Formula	Space group	System	Functional	Ionization potential [eV]	lab value
NaNCO(11-20) surface	R3m	5.2 Å film	PBE	5.90	-
α-PbO2-type SnO2	Pbcn	(001) surface, 10.5 Å film	PBE	7.11	SnO2 (P42/mnm): ionisation energy = 7.9 eV (valence band maximum relative to vacuum)